1. Ga5As4Sb [R3m]: GGA-PBE cell length a 4.134 Å, unit-cell parameter c 50.64 Å, density 5.118 g/cc, average nearest-neighbor distance 2.504 Å, shortest interatomic distance d_min 2.479 Å
2. zircon-type lutetium(III) phosphate, Y(Lu) defect, 1/6 substitution: GGA-PBEsol cell length a 6.809 Å, unit-cell parameter c 5.960 Å, mean dopant-site bond length (CN = 8) 2.315 Å, relative change in volume per atom 0.571 %
3. ordered Si0.5Ge0.5 [Pmna, No. 53], P(Ge) defect, 12.5% P doping, -3% biaxial strain in the (001) plane: GGA-PBEsol cell length a 3.813 Å, unit-cell edge length b 7.626 Å, unit-cell parameter c 5.657 Å, mean dopant-site bond length (CN = 4) 2.368 Å, relative change in volume per atom -0.428 %
4. GeSSe, two-dimensional (2D) nanosheet: LDA cell length a 3.446 Å, average nearest-neighbor distance 2.446 Å, vertical distance between the top and bottom atoms 2.896 Å, average distance from Se to its 3 nearest neighbors 2.510 Å